Calculated properties

| Formula | Space group | Case | Functional | Remark | Result |
|---|---|---|---|---|---|
| an O vacancy with added NH near the interface of amorphous HfO2 on amorphous In2O3 | - | 2.0 Å into the amorphous HfO2 from interface 1 | hybrid DFT (HSE06) | one site in one model; the passivant doesn't stay bonded at the defect; this method missed its lab check | isotropic N-14 hyperfine coupling constant of the atom with the largest spin density, charge state +5 29.6 MHz |
| reaction Ti(N(CH3)2)2Cl2* + Si* → Ti(N(CH3)2)2Cl* + SiCl* on Si-terminated C54-TiSi2(111) precovered with 8.8 Si per nm² | - | 1.82 nm² cell | RPBE//rev-vdW-DF2 | the search may have missed a lower arrangement of the layer; the barrier may be too low, as DFT didn't follow the whole path | reaction barrier referenced to the separately adsorbed reactants 0.69 eV |
| amorphous SiO2 with an areal fluorine density of 4.1 atoms/nm² | - | etch step (*O)SiF3 + HF(g) → *OH + SiF4(g) (HF breaking the last Si-O back bond; once the site has reacted with 2 HF), at the Si that starts bonded to F at 1.56, F at 1.57, F at 1.57 and O at 1.60 Å, whose 1.60 Å bond breaks, 1.45 nm² cell | r²SCAN+rVV10 | this method missed its lab check on barriers; one patch of a glass that a learned potential made; one site of one small amorphous model; the surface is metastable, as it has a lower form | activation energy E_a with respect to the adsorbed reactant state 1.01 eV; transition state energy E_TS referenced to the free reactants 0.60 eV; reverse barrier height measured from the adsorbed product state 1.02 eV |
| amorphous In-Zn oxide (In:Zn = 1:2) | - | In atom (bonded to 6 O at 2.06 to 2.36 Å), defect-free, quenched sample 5 | r²SCAN with semicore states | such values missed their lab check, which had only other elements; a learned potential made the glass; the sign means little, as η is near 1 | quadrupole coupling constant C_Q of ¹¹⁵In 173 MHz |
| ScAl | Pm-3m, No. 221 | vacancy-mediated migration of tungsten, on Al's site, paired with a vacancy of Al | RPBE on r²SCAN geometries | not checked against measurements; the whole cell distorts, so it may depend on the cell's size; an upper bound; activation energies built on it missed their lab check | E_m (3D) 2.63 eV; peak energy of the highest impurity–vacancy exchange step, measured from the most strongly bound impurity–vacancy pair 2.51 eV |
| monoclinic hafnia | - | titanium-for-hafnium substitution paired with interstitial nitrogen (Ti_Hf–N_i), net spin 1 μB at charge -2 and 0 μB at charge -3, in a metastable form at charge -2 | DD-r²SCAN | one charge is never the lowest (negative U); the same atoms are lower as another defect; the host also self-traps holes; such values missed their lab check | free-to-bound emission linewidth at 0 K (hole capture in charge state -3) 0.53 eV |
| perovskite BaZrO3 with 1 Zr vacancy and 2 O vacancies in 8 formula units | - | lowest arrangement found, stress-free, space group Pm, pseudocubic axes a ≤ b ≤ c | PBEsol on r²SCAN+rVV10 geometries | not checked against measurements | average Born effective charge of O along the a axis -2.72 e; average Born effective charge of O along the b axis -2.72 e; average dynamical effective charge of oxygen in the c direction -2.73 e |
| amorphous In-Ga-Zn oxide (In:Ga:Zn = 3:2:1) | - | O atom (bonded to 2 Ga and 1 Zn; 2.62 Å from the defect) at an O vacancy with one H 3.5 Å away (charge -1; as H on metal; the missing O was bonded to 1 Ga and 3 Zn; the metals nearest to the vacant site are Zn at 1.5 Å, Ga at 1.7 Å, Zn at 2.0 Å, In at 3.3 Å and Ga at 3.5 Å) | DFT (r2SCAN) | not checked against measurements; a learned potential made the glass; metals trap two of the electrons, and in HSE06 such forms are almost never as stable as charge +1; without the cell's charged background, about 0.2 eV higher per unit of positive charge; with the core hole its sign may differ | initial-state oxygen 1s core-electron binding energy minus its mean value in the film without defects 0.18 eV; initial-state oxygen 1s core-electron binding energy minus that of the same atom without the defect -0.10 eV |
| (N_O + H) near the a-SiO2/a-InGaZnO4 interface (model 2) | - | 6.4 Å into the amorphous InGaZnO4 from interface 1 | hybrid DFT (HSE06) | one site in one model; a nearby site is lower; a lower state of another sort isn't counted; includes a wider rearrangement of the stack; not checked against measurements | dissociation energy for release of a free H atom, defect charge q = +1 in both initial and final states 3.41 eV |
| uncoated RuAl(110) substrate | - | ordered monolayer of the phosphonic acid C11H25O3P (R-PO(OH)2 → RPO3H* + ½ H2, R = undecyl) | rev-vdW-DF2 | this kind of calculation missed its lab check; r2SCAN+rVV10's magnetism here may be an artefact | grafting density σ with the lower energy per molecule (tested at 3.19 and 3.99) 3.19 molecules/nm² |
| bare TiN (100) substrate | - | Si atom (in C3H10NSi; bonded to N and 3 C) of the adsorbed product of the step SiMe3(NHSiMe3) → SiMe3* + NHSiMe3*, coverage 0.86 per nm² | r²SCAN ΔSCF on r²SCAN+rVV10 geometries | its lab check passed, but had no case like this; the program warned about the relaxation's electronic state; the product may have lower forms; the hole is probably overscreened in this small cell | binding energy of the Si 2p3/2 photoemission line (zero at the Fermi level, calibrated using one measured line) 101.32 eV |
| amorphous SiOC (9 at.% C, no H, modeled as Si42C10O64) | - | reaction Si-C + H2S → Si-SH + H-C of one molecule with one Si-C bond, at one 1.88 Å bond picked as typical, with the attacked Si bonded to 2 O and 2 C, and the leaving C to 4 Si at angles of 87°, 109° and 139° to the bond | rev-vdW-DF2 on r²SCAN+rVV10 geometries | not checked against measurements; the glass is a bond-switching model | insertion energy of the intact molecule from the gas phase to a site beside the bond in the empty glass -0.45 eV |
| Ru2Al3 | I4/mmm | Si migration by the vacancy mechanism, on Al's site, paired with a vacancy of Al | optB86b-vdW on r²SCAN geometries | not checked against measurements; activation energies built on it missed their lab check | migration barrier within the (001) plane 1.20 eV; E_m (3D), upper bound 3.27 eV; peak energy of the highest impurity–vacancy exchange step, measured from the most strongly bound impurity–vacancy pair 1.20 eV |
| pre-reaction complex of the gas-phase ligand exchange NiHCl + BH3 → NiH2 + BH2Cl | - | triplet | ωB97X-D3(BJ) | - | distance between the Ni and Cl atoms whose bond is broken in the reaction 2.09 angstrom; Ni–Cl Mayer BO (bond cleaved in the reaction) 1.12; distance between the B and H atoms whose bond is broken in the reaction 1.28 angstrom; B–H Mayer BO (bond cleaved in the reaction) 0.68; distance between the Ni and H atoms that become bonded in the reaction 1.78 angstrom; Mayer bond order of the new Ni–H bond made by the reaction 0.31 |
| HCOOH* → HCOO* + H* on Ru(0001) with 0.6 p-cymene molecules per nm² preadsorbed | - | 1.59 nm² cell, cymene: p-cymene | harmonic transition-state theory on r²SCAN+rVV10//rev-vdW-DF2 | the same calculation in rev-vdW-DF2 missed its lab check on clean surfaces' barriers | log10(k_1/s⁻¹), forward step, T = 200 °C 12.1; log10(k_1/s⁻¹), forward step, T = 300 °C 12.3; log10(k_1/s⁻¹), forward step, T = 400 °C 12.5; log₁₀(k_−1/s⁻¹), reverse step, per site with θ = 1 for each reacting adsorbate, T = 300 °C 1.3 |
| wurtzite zinc oxide | P6_3mc, No. 186 | silver-for-zinc substitution paired with a lithium-for-zinc substitution (Ag_Zn–Li_Zn), charge 0, spin 1, about Cs symmetry, nucleus: O with 3 Zn at 1.95 to 1.99 Å and 1 Ag at 2.12 Å, 2.12 Å from the atom with the most spin, mean of 2 alike | hybrid DFT (HSE06) | - | p-orbital spin population in the atom's PAW sphere 0.149 electrons |
| orthorhombic Hf0.5Zr0.5O2(100)/amorphous SiO2 stack | - | O vacancy with added 2 H (charge 0; 0.3 Å into the amorphous SiO2 from the interface; nearest its centre are H at 1.4 Å, O at 1.5 Å and O at 1.8 Å) in a stack | PBEsol on HSE06 geometries | atoms' shifts narrowly missed their lab check; one small model of the interface; the alloy is an ordered stand-in; atoms move off their sites | initial-state O 1s XPS shift produced by the defect at a single atomic site 4.1 Å from its center 0.10 eV; initial-state O 1s XPS shift produced by the defect at a single atomic site 4.3 Å from its center -0.16 eV; initial-state Si 2p XPS shift produced by the defect at a single atomic site 4.4 Å from its center 0.17 eV; initial-state O 1s core-level shift (CLS) in binding energy due to the defect for a single atom at 4.5 Å from its centre (lower in value of 2 inequivalent sites there) 0.05 eV; change in O 1s binding energy on introducing the defect (initial-state model, single atom, higher in value of 2 kinds of site 4.5 Å from the defect centre) 0.35 eV; initial-state Si 2p XPS shift produced by the defect at a single atomic site 5.2 Å from its center 0.16 eV |
| CH3CH2CH3 adsorbed on the Si/Ti-terminated Ti5Si3(0001) surface | - | - | r²SCAN+rVV10//rev-vdW-DF2 | the same calculation in rev-vdW-DF2 missed its lab check on binding energies; run without spin, with rev-vdW-DF2's change with spin added; the program warned about an electronic state | adsorption Gibbs free energy ΔG_ads(T, p) at T = 200 °C and p = 10 Pa, harmonic approximation 0.65 eV; adsorption Gibbs free energy ΔG_ads(T, p) at T = 300 °C and p = 10 Pa, harmonic approximation 0.89 eV; adsorption Gibbs free energy ΔG_ads(T, p) at T = 400 °C and p = 10 Pa, harmonic approximation 1.12 eV |
| F⁻ attack on Si(SiH3)3–H (molecular model of silicon) in water with rupture of the Si–H bond | - | 6 further explicit waters, etchant at 1 mol/L, associative path | PBE0-D3(BJ)/SMD//B3LYP-D4 | this method missed its lab check; the change with temperature is unreliable | log₁₀(k_TST/s⁻¹) per bond (80 °C, [etchant] = 1 M) -5.1 |
| SiF4 adsorbed on Ru/Si-terminated CsCl-type RuSi(110) precovered with 14.4 Si per nm² | - | 0.97 nm² cell | rev-vdW-DF2 | this method missed its lab check on clean surfaces | surface binding energy of the adsorbate, E_b (negative if bound) -0.22 eV; coverage-induced change in adsorption energy from the clean surface (positive if weaker) -0.02 eV |
| 2H-aluminum nitride | - | sulfur-for-nitrogen substitution paired with a zirconium-for-aluminum substitution (S_N–Zr_Al), charge -1, spin 1/2, about C1 symmetry, nucleus: Zr with 4 N at 2.13 to 2.50 Å and 1 S at 2.42 Å, part of the defect and with the most spin | r²SCAN on HSE06 geometries | the ground state is unsure | site spin magnetisation (Voronoi-cell integration) 0.486 electrons |
| BAs (F-43m) with Te on 3.12% of the As sites (1.1×10²¹ cm⁻³) | - | periodic array of neutral dopants, at the undoped r2SCAN lattice, no spin-orbit coupling | DFT (r2SCAN) | not checked against measurements | calculated intrinsic band gap of the host material 1.364 eV |
| hydrolytic cleavage in water, aided by H3PO4, of the silicon–fluorine bond of fluorinated SiO2 modeled as a Si(OSiH3)3–F cluster | - | 3 further explicit waters, etchant at 1 mol/L, associative path | ωB97M-V/SMD//B3LYP-D4 | this method missed its lab check | electronic energy of the addition intermediate Int2 relative to the separated-reactant asymptote -7.4 kJ mol⁻¹ |
| bare β-Ga2O3(010) | - | C atom (in C2H6N; bonded to 3 H and N; C-N 1.40 Å) of reacted SiH(NMe2)3 (split into C4H12N2Si (on Ga and O), H (on Ga) and C2H6N (on Ga)), coverage 0.73 per nm² | r²SCAN on r²SCAN+rVV10 geometries | the surface is metastable, as it has a lower form; other products may be lower | C Bader charge (ground state) 0.45 e; Bader charge on C in the core-hole state, including the charge of the hole -0.66 e; increase in the adsorbate's Bader electron population with the core hole (an overestimate of the charge transfer) 0.26 |
| monoclinic zirconium dioxide | - | silicon-for-zirconium substitution paired with a tantalum-for-zirconium substitution (Si_Zr–Ta_Zr), in its lowest form at each charge | hybrid DFT (HSE06) | not checked against measurements | ΔE_form at ε_vol = -1.5% (hydrostatic), q = +1, E_F at VBM -102 meV; ΔE_form at ε_vol = +1.5% (hydrostatic), q = +1, E_F at VBM 86 meV; change in defect formation energy at -2% biaxial strain in the (001) plane for charge state +1, with the Fermi level at the VBM -452 meV; change in defect formation energy at +2% biaxial strain in the (001) plane for charge state +1, with the Fermi level at the VBM 167 meV; ΔE^f (q = +1, E_F = E_v, σ ∥ [100], ε = -1%) -27 meV; ΔE^f (q = +1, E_F = E_v, σ ∥ [100], ε = +1%) 21 meV |
| isolated Ti adatom on Ag(111) under 1.5% biaxial tensile strain | - | - | r²SCAN+rVV10 | not checked against measurements | surface migration energy by the hopping mechanism, easiest direction 0.027 eV |
| bilayer of GaSe-type Ga2SSe (Se-Ga-Ga-S from the bottom) on SnS2 midway between AbC AbbA and AbC BccB stacking | - | sites lettered from the bottom, anions in capitals, strained to a common lattice | optB86b-vdW | not checked against measurements | electrostatic potential jump from the vacuum below to the vacuum above -163.1 mV |
| In-As bond breaking by HF(aq) in InAs modeled as an In(OH)2(H2O)-AsH2 cluster | - | 1 further explicit water, etchant at 1 mol/L, a path on which the metal first binds the new group | DLPNO-CCSD(T)/CBS//B3LYP-D4 plus ωB97M-V/SMD solvation | this method missed its lab check; the metal has fewer neighbors than in many solids, so may react far more easily than its film; the metal may hold too few waters; ωB97M-V's barriers on metals are below measured ones | Δ‡G at 25 °C (greatest increase from the reactants or any preceding local minimum) 109.2 kJ mol⁻¹; log₁₀(k_TST/s⁻¹) per bond (25 °C, [etchant] = 1 M) -6.3 |
| H interstitial in 3:1:2 (In:Si:Zn) amorphous In-Si-Zn oxide | - | 145-atom sample no. 4, Fermi level at the conduction band minimum, against ½H2 | HISS | a learned potential made the glass; not checked against measurements; includes a lasting rearrangement of the glass | formation energy at the energetically preferred site for a hydroxyl beside a pair of trapped electrons, net charge -1 -0.30 eV |
| the reaction MoH2Cp2* → MoHCp2* + H* on Mo(111) | - | - | harmonic transition-state theory on RPBE//rev-vdW-DF2 | an adsorbate's ring lies on the surface, and has nearly left its metal; it probably has a faster way to split | log10(k_1/s⁻¹), forward step, T = 200 °C 13.0; log10(k_1/s⁻¹), forward step, T = 300 °C 13.1; log10(k_1/s⁻¹), forward step, T = 400 °C 13.1; log₁₀(k_−1/s⁻¹), reverse step, per site with θ = 1 for each reacting adsorbate, T = 300 °C 10.8 |
| indium gallium oxide (amorphous, 3 In per 1 Ga) | - | O atom (bonded to 3 In; 3.75 Å from the defect) at an O vacancy (charge +2; the missing O was bonded to 3 In and 1 Ga; nearest metals Ga at 2.0 Å, In at 2.3 Å, In at 2.7 Å, In at 2.8 Å and In at 3.1 Å) | LAK on r²SCAN geometries | such values missed their lab check; a learned potential made the glass | ¹⁷O quadrupolar coupling constant C_Q 3.88 MHz |
| NO on the bare palladium (111) surface | - | coverage 0.95 per nm², intact | rev-vdW-DF2 | - | min. d(N–Pd), adsorbate N to surface Pd 2.02 angstrom |